With PBE+U, we obtain for Ir4GdC4 (space group P42/n, no. 86) a cell length a of 7.446 Å and a cell length c of 4.171 Å. With PBEsol, we obtain for CaCu5-type SrCu5 (space group P6/mmm) (+4.5% biaxial strain in the (0001) plane) a density of states N(E) averaged over approximately E_F ± 0.2 eV of 0.422 states/eV per atom.